Computed values

crystal	system	method	remark	quadrupole coupling constant C_Q of ¹¹⁵In [MHz]
amorphous InGaZnO4	In atom (bonded to 5 O; 2.11 Å from the defect) at an O vacancy (charge +2; the missing O was bonded to 2 In and 1 Zn; nearest metals In at 2.0 Å, In at 2.1 Å, Zn at 2.8 Å, Zn at 3.5 Å and Ga at 3.6 Å)	LAK on r2SCAN geometries	such values missed their lab check, which had only other elements; a learned potential made the glass; includes a lasting rearrangement of the glass	264